Computed values

We ran r²SCAN on tetragonal Sn3NiBa (No. 107) and found that its electrical resistivity of a square nanowire 8 nm wide at 300 K (r2SCAN) is 39.6 μΩ·cm.